DFT results

Q: What does DLPNO-CCSD(T)/CBS//B3LYP-D4 plus ωB97M-V/SMD solvation with no outer waters give for [Hg(H$_{2}$O)$_{6}$]²⁺ + C$_{3}$H$_{2}$O$_{4}$²⁻ = [Hg(C$_{3}$H$_{3}$O$_{4}$)(OH)(H$_{2}$O)$_{2}$] + 3 H$_{2}$O (aqueous) (ligand, in any protonation state: malonate) (remark: the same calculation in ωB97M-V/SMD missed its lab check; the method's mean absolute error on like measurements is 9.5 log units)?
A: The log10 of the stability constant at 25 °C is 23.1.

Task: estimate the r2SCAN result for Cl_i in a-In-Ga-O (In:Ga = 3:1) (charge -1, as a chloride ion, with Cl bonded to In at 2.43 Å, In at 2.67 Å, In at 2.69 Å) (remark: a learned potential made the glass).
Answer: wavenumber of the highest harmonic normal mode of the defect in a frozen host 304 cm⁻¹ and net atomic charge of that Cl from Bader analysis -0.64 e

Task: estimate the HISS result for N occupying the oxygen site in a-In$_{2}$O$_{3}$ (at an O site with original In–O bond lengths of 2.02, 2.10 and 2.16 Å) (remark: a learned potential made the glass; not checked against measurements, and a related check on crystals missed; one site in one model).
Answer: ΔE for filling V_O with ½N$_{2}$ (q = 0 → -1, E$_{F}$ = E$_{CBM}$, negative if favorable) 0.98 eV and ΔE for filling V_O with ½N$_{2}$ (q = +2 → -1, E$_{F}$ = E$_{CBM}$, negative if favorable) 1.60 eV

Task: estimate the CCSD(T) with measured sublimation enthalpies and rev-vdW-DF2's formation energy of the solid result for the reaction Ir(C2H4)2Cp(g) + 2 Al(C2H5)3(g) → IrAl(s) + Al(C2H5)2Cp(g) + 5 C2H4(g) + C2H6(g) + H2(g).
Answer: reaction enthalpy ΔH at T = 298 K -0.27 eV

Task: estimate the r²SCAN+rVV10//rev-vdW-DF2 result for an adlayer of atomic Mo on Mo/N-terminated β-Mo2N(001) (slab cell with a surface area of 1.08 nm²) (remark: not checked against measurements; at best metastable in rev-vdW-DF2).
Answer: E$_{f}$ per adsorbate at 20.4 nm⁻² (average, referenced to bulk Mo) 0.57 eV

Q: What does G₀W₀@r²SCAN + r²SCAN relaxation energies give for a Bi$_{\mathrm{Zr}}$ center in zirconium oxide [Pca2$_{1}$] (remark: spin-orbit coupling matters here, and is left out; the host's gap may be too narrow; not converged with the cell's size; not checked against measurements)?
A: The (+/-) charge transition level above the VBM is 1.86 eV.

Q: What does r2SCAN give for an O atom (bonded to 3 In and 1 Zn; 3.44 Å from the defect) at an O vacancy holding one H (charge -1; as H on metal; the missing O was bonded to 1 In, 2 Ga and 1 Zn; nearest metals Ga at 1.8 Å, Ga at 2.1 Å, In at 2.3 Å, Zn at 2.4 Å and In at 3.7 Å) in amorphous InGaZnO$_{4}$ (remark: not checked against measurements; a learned potential made the glass; metals trap two of the electrons, and in HSE06 such forms are almost never as stable as charge +1; without the cell's charged background, about 0.2 eV higher per unit of positive charge; with the core hole its sign may differ)?
A: The O 1s XPS binding energy shift (initial-state approximation) referenced to the mean of all O sites in the defect-free film is 0.08 eV and the change in the atom's initial-state O 1s binding energy on introducing the defect is 0.16 eV.

Q: What does harmonic transition-state theory on r²SCAN+rVV10//rev-vdW-DF2 give for the surface reaction C5H4(C2H5)* + O* → cyclo[C(CHCH$_{3}$)CHCHCHCH]* + OH* on the (111) facet of Rh (remark: the same calculation in rev-vdW-DF2 missed its lab check on barriers; the barrier may be too low, as DFT didn't follow the whole path; the slab's lower magnetic state isn't used)?
A: The log10(k$_{f}$/s⁻¹) at 200 °C, per site at unit coverages is 1.8, the log10(k$_{f}$/s⁻¹) at 300 °C, per site at unit coverages is 3.8, the log10(k$_{f}$/s⁻¹) at 400 °C, per site at unit coverages is 5.2 and the lg(k$_{rev}$/s⁻¹) at 300 °C, site-normalised, unit coverages is 1.2.

Q: What does LC-ωPBE-D3(BJ)/SMD//B3LYP-D4 give for Si–N bond cleavage in Si(OH)3-NHSi(OH)3 (silicon nitride cluster model) via acid hydrolysis with aqueous H3O⁺ (3 extra explicit H2O, [etchant] = 1 M, associative pathway) (remark: this method missed its lab check; the change with temperature is unreliable; ωB97M-V's Si-N barriers are far below those from measured etch rates)?
A: The per-bond log10 TST rate (rate in s⁻¹) for 1 M etchant at T = 80 °C is 4.7 and the per-bond log10 TST rate (rate in s⁻¹) for 1 M etchant at T = 160 °C is 4.3.

Task: estimate the optB88-vdW//rev-vdW-DF2 result for the reaction CH3CH2CH2CH2* → CH3CH2CH2CH* + H* on Al-terminated Al3Ti(110) (remark: not checked against measurements).
Answer: energy of reaction with all species adsorbed separately 0.25 eV

Q: What does r2SCAN give for silicon carbide (10$\bar{1}$1) [P6$_{3}$mc] (4H polytype, 15.5 Å slab, relaxed in the 1×1 cell, cut between atomic planes 0.48 Å apart, with Si outermost on one side and C on the other, on the side cut with C outermost, for the C atom 0.99 Å below the outermost atom) (remark: may depend on the slab's thickness)?
A: The out-of-plane displacement Δz from the bulk site (positive outward) is 0.25 Å, the displacement parallel to the surface from the ideal bulk site is 0.17 Å, the Bader charge is -2.62 e, the shortest carbon-silicon distance is 1.844 Å and the atomic moment μ$_{at}$ is 0.00 Bohr magnetons.

Task: estimate the rev-vdW-DF2//r²SCAN+rVV10 result for the removal of one surface atom as SiF4(g) on F-terminated α-cristobalite SiO$_{2}$(101) surface (4.9 F/nm²) after replacement of 2.5 O atoms per nm² with 2 F each (1.63 nm² slab cell) (remark: not checked against measurements; an upper bound).
Answer: ΔE$_{rem}$ (minimum over sites found, any ligands supplied by the surface) 5.79 eV